DFT results

RPBE + harmonic transition-state theory on rescaled r2SCAN geometries and vibrations predicts that interstitial I diffusion in TiSi2 (Cmcm) (I on the Si site with that atom kicked out in the ground state, along the fastest diffusion direction, [001], HI and H2 at 1 bar each, assuming a dilute solution and no compound formation) (remark: not checked against measurements; the lowest interstitial has a host atom off its site, which may take a high barrier to reach; the small cell strains the interstitial, raising its energy; the small cell strains the saddle, raising its energy; a lower path may have been missed; reaching this path from the most stable site may cost more) has a base-10 logarithm of the permeability in atoms per meter per second at 100 °C of -128.0, a base-10 logarithm of the permeability in atoms per meter per second at 400 °C of -63.7 and a base-10 logarithm of the permeability in atoms per meter per second at 800 °C of -33.7.
r²SCAN predicts that an O atom (bonded to 2 Ga and 2 Zn; 2.85 Å from the defect) at interstitial H (charge -1; as a hydroxyl; nearest metals Zn at 2.3 Å, Zn at 2.5 Å, Zn at 2.6 Å, Zn at 2.6 Å and Ga at 2.8 Å) in amorphous Ga-Zn mixed oxide with a molar Ga-to-Zn ratio of 1:1 (remark: not checked against measurements; a learned potential made the glass; metals trap two of the electrons; without the cell's charged background, about 0.2 eV higher per unit of positive charge; with the core hole its sign may differ) has a ΔE_B(O 1s, initial state) with respect to the pristine-film O average of 0.46 eV and an O 1s binding energy shift in the initial-state approximation, relative to the same atom without the defect of 0.01 eV.
r2SCAN+rVV10 predicts that the band of the antisymmetric C-H stretch of CH3 bonded to C (4 modes per cell) at the reacting site after the step O-SiMe3* + AlMe2(OiPr) → O-AlMe(OiPr)* + SiMe4 (earlier: SiMe3(NMe2) binds at O-H and loses NMe2 as HNMe2) on OH-terminated α-cristobalite SiO2(101) with 4.9 single Si-OH groups per nm² (cell area 1.6 nm²) (remark: the product may have lower forms) has a mean bond length ⟨r⟩ of the stretching bonds of 1.093 Å and a bond-parallel Cartesian force constant k_∥ between the two bonded atoms of 29.8 eV/Å².
rev-vdW-DF2 predicts that the band of the C-C stretch of CH3 bonded to C (mixed with the antisymmetric deformation of CH3 bonded to C; one mode per cell) at the reacting site after the step Pt(MeCp)Me3 → Pt(MeCp)Me2* + Me* on clean Ir(111) surface (cell area 1.0 nm²) (remark: not checked against measurements; other bonds also changed, which the equation doesn't show; the product may have lower forms) has an I_IR per cell (E ⊥ surface) of 6.0 km/mol.
HSE06 band edges on the r2SCAN+rVV10 line-up gives a shorted capacitor of polar (Pca21) Hf0.5Zr0.5O2 (001) between Ta-ended TaN(111) electrodes (8 cation planes thick, ordered alloy, rock-salt TaN strained to fit the film, abrupt single-domain model, polarization counted from cubic fluorite, with 1 O added for each outermost cation at its top interface, polarized toward the top interface) (remark: this method missed its lab check; an electrode reconstructed) an n-type SBH (polarization away from the interface) of 1.44 eV, a φ_Bn at the interface where P points from the film into the electrode of 1.12 eV, a p-type Schottky barrier with polarisation pointing away from the interface of 4.34 eV and a hole barrier Φ_h at the interface with positive bound polarization charge of 4.66 eV.
ωB97M-V/SMD//B3LYP-D4 with no outer waters gives aqueous-phase [Fe(C2H3N3)2(OH)(H2O)3]2+ (octahedral, sextet, ligand bound by 2 ring N, protonated at ring N ×2; ligand, in any protonation state: 1,2,4-triazole) a q_IAO(Fe) of 1.88 e, a mean intrinsic atomic orbital charge per 1,2,4-triazole ligand of 0.20 e, a sum of IAO atomic charges over the OH ligand of -0.56 e, a mean IAO fragment charge per aquo ligand of 0.10 e, a q_IAO(most positive H) of 0.443 e and a N_α − N_β on Fe of 4.29.
r2SCAN ΔSCF gives an In atom (with a share of the trapped electrons; neighbours O at 2.06, 2.08, 2.29, 2.29 and 2.55 Å; nearest metal In at 2.83 Å; 2.67 Å from the defect) at interstitial H (charge -1; as a hydroxyl; nearest metals Ga at 2.5 Å, In at 2.6 Å, In at 2.7 Å, Ga at 2.8 Å and In at 3.5 Å) in amorphous In-Ga mixed oxide with a molar In-to-Ga ratio of 2:1 (remark: not checked against measurements; a learned potential made the glass; it may ionize in a larger cell; metals trap two of the electrons, and in HSE06 such forms are almost never as stable as charge +1; without the cell's charged background, about 0.2 eV higher per unit of positive charge) an In 3d chemical shift in binding energy, referenced to the average of all In sites in the defect-free film of -0.39 eV.
RPBE on rescaled r2SCAN geometries gives a free-standing (010) nanofilm (thickness 3.22 nm) of ZrSi2 (Cmcm) (21 atomic planes, both surfaces ending in Si 2.14 Å above the adjacent Zr plane as cut) (remark: this method missed its lab check on elements' work functions) a workfunction ϕ of 5.17 eV.
PBEsol on HSE06 geometries gives a pair made of a C antisite on the Si site and vanadium substituting for Si in 4H-SiC (4H polytype, charge -1, spin 1, on the quasi-cubic site of Si and the quasi-cubic site of Si, about C1 symmetry, nucleus: Si with 4 C at 1.88 to 1.92 Å, 3.03 Å from the atom with the most spin) (remark: the isotropic part lacks core polarization) an isotropic HFCC of ²⁹Si of -19.7 MHz and an axial spin-dipolar term b of the ²⁹Si A-tensor (A∥ = a_iso + 2b) of -0.70 MHz.
transition-state theory on r2SCAN+rVV10 gives a single Nb adatom at a close-packed step on the Mo(110) surface (remark: this method missed its lab check on barriers; the slab's magnetism may be an artefact; the prefactor is assumed, and may be tenfold off) an interlayer mass-transport rate per path, exchange mechanism, downward, at 25 °C of 1.4 s⁻¹, an interlayer mass-transport rate per path, exchange mechanism, downward, at 100 °C of 370 s⁻¹, an interlayer mass-transport rate per path, exchange mechanism, downward, at 250 °C of 220000 s⁻¹ and an interlayer mass-transport rate per path, exchange mechanism, downward, at 400 °C of 7.6e+06 s⁻¹.
rev-vdW-DF2 predicts that Al(CH3) on the mixed aluminum/ruthenium-terminated RuAl (110) surface has a shortest Al–Ru bond length between adsorbate and surface of 2.47 Å, a shortest bond from adsorbate Al to surface Al of 2.85 Å, an intra-adsorbate Al–C bond length of 1.96 Å and an intra-adsorbate C–H bond length of 1.10 Å.
r²SCAN gives the F–Si complex (F_O–Si_Y) in cubic Y2O3 (Ia-3) (charge 0, C1 symmetry, local vibrational mode: the 3rd highest of 3) a fractional contribution to the kinetic energy of the mode from one oxygen atom located 1.71 Å from the defect silicon of 0.40, a kinetic energy distribution (KED) fraction for the more strongly contributing of 2 O atoms located 1.70 Å from the defect Si of 0.23, a kinetic energy distribution (KED) fraction for the Si atom in the defect of 0.21, a kinetic energy distribution (KED) fraction for the more weakly contributing of 2 O atoms located 1.70 Å from the defect Si of 0.07 and an angular deviation from ⟨110⟩ of the motion of the silicon atom in the defect of 22 degrees.